Computed values

Task: estimate the r²SCAN result for the (110) surface of Th2Ag (I4/mcm) (ending in Th over 2 Ag).
Answer: electron work function 3.23 eV